Computed values

Within PBE0-D3(BJ)//ωB97X-D3(BJ), the gas-phase dissociative ionization e⁻ + Zr(NMe2)2(OH)2 → Zr(NMe2)2(OH)⁺ + OH + 2 e⁻ (remark: not checked against measurements) is found to have a thermochemical onset at 0 K of 10.72 eV.
Mo(OH)* + H* → Mo* + H2O* on Mo(321) was studied in r2SCAN+rVV10//rev-vdW-DF2 (remark: this method puts whole depositions too far uphill), where its surface reaction energy ΔE, each adsorbate in its own cell equals 1.71 eV.
Within transition-state theory on optB88-vdW//r2SCAN+rVV10, butanethiol adsorbed on Si0.5Ge0.5(100)-(2×1), with one H on each dimer atom (1.22 nm² cell) (remark: not checked against measurements; one random arrangement of the alloy) is found to have a log10 of the rate constant for non-dissociative desorption in s⁻¹ at 150 °C of 11.8 and a log10 of the rate constant for non-dissociative desorption in s⁻¹ at 250 °C of 12.7.
Within r2SCAN+rVV10, Si-substituted Pbca ZrO2 (antipolar orthorhombic), Si/(all cations) = 6.25% (polar-phase (111) in-plane lattice, ε_∥ = +2%, this phase in its lowest-energy epitaxial orientation, single quasirandom Zr30Si2O64 supercell) is found to have an average AIM (Bader) charge of Si of 3.28 e, an average AIM (Bader) charge of Zr of 2.69 e and an average AIM (Bader) charge of O of -1.36 e.
interstitial H near the interface of SiO2 on the polar faces of 4H-SiC (4.1 Å into the amorphous SiO2 from interface 2, the C face, (000-1), of 4H-SiC against SiO2, bonded to 1 O at charge +1, bonded to 1 Si at charge -1, Fermi level at the VBM of 4H-SiC, against H2 molecules) was studied in HISS (remark: one site in one model; not checked against measurements), where its E^f (q = +1) equals -1.04 eV, its E^f (q = 0) equals 2.32 eV and its E^f (q = -1) equals 4.93 eV.
the gas-phase ion-pair dissociation e⁻ + SnFI → SnF⁺ + I⁻ + e⁻ was studied in ωB97M-V//ωB97X-D3(BJ) (remark: not checked against measurements), where its thermochemical onset at 0 K equals 6.99 eV.
Within B2GP-PLYP-D3(BJ)//ωB97X-D3(BJ), the gas-phase dissociative electron attachment e⁻ + In(NEtMe)2 → In(NEtMe)⁻ + NEtMe (remark: not checked against measurements) is found to have a thermochemical onset at 0 K of 0.54 eV.
Within r2SCAN, a Zn atom (bonded to 5 O; 3.66 Å from the defect) at an O vacancy (charge +2; the missing O was bonded to 2 In and 1 Zn; nearest metals In at 2.2 Å, In at 2.4 Å, Zn at 2.6 Å, Zn at 3.7 Å and Zn at 3.7 Å) in low-density a-InGaZnO4 (ρ = 5.53 g/cm³) (remark: not checked against measurements; a learned potential made the glass; without the cell's charged background, about 0.2 eV higher per unit of positive charge; with the core hole its sign may differ) is found to have an initial-state Zn 1s core-level binding energy shift relative to the Zn average in the defect-free film of 0.16 eV and a Zn 1s BE shift (initial state only, same atom, defective minus pristine) of 0.16 eV.